According to r²SCAN, Mg2SnSiO6 (R3) (+3% biaxial strain in the (0001) plane, other dimensions held) (remark: doubtful) has an orientationally averaged effective hole mass (harmonic average) of 2.563 m_0.
At the GGA-PBEsol level, Ag₂TaNbO₆ (R3, rhombohedral) (+3.6% (0001) biaxial strain, out-of-plane dimension fixed) shows an avg. NN distance rNN of 2.041 angstrom, a d_min(Ag–first shell) of 2.519 angstrom and a longest Ag–X distance (X = first-shell neighbor) of 2.533 angstrom.